Simulation summary

Within HISS, HfPtRhZn (space group I4̄m2, tetragonal) is found to have an electronic DOS in a window of about ±0.4 eV centered on the Fermi energy of 0.215 states/eV per atom.
Nb_Mo in HfMoSi (space group P31m, trigonal) (sublattice concentration 1/9) was studied in HSE06, where its substitutional energy equals -0.04 eV.
LaBiO4 (space group P21/c) was studied in SevenNet-l3i5 (machine-learned potential), where its formation energy equals -2.00 eV/atom.
Within r2SCAN, LaMgSn (space group I4/mmm, tetragonal) is found to have a formation energy of -0.71 eV/atom.
Within optPBE-vdW, Ge_Ta in M-type O₄TaY (sublattice concentration 1/4) is found to have a net spin magnetic moment per cell of 1 μB and a largest single-site spin moment (m_max) of 0.146 μB.
Within GAM, As_P in PV₃ (space group Pm3̄n, cubic) (sublattice concentration 1/8) is found to have an electronic DOS in a window of about ±0.4 eV centered on the Fermi energy of 0.785 states/eV per atom.
The (11-20) surface of LaPbSbO6 (space group P312) (10.9 Å film) was studied in HISS, where its E_vac − E_CBM equals 4.49 eV.
Within PBEsol, Na_Ba in rhombohedral double perovskite Ba₂BiO₆Ta (sublattice concentration 1/6) is found to have a substitutional energy of 3.77 eV.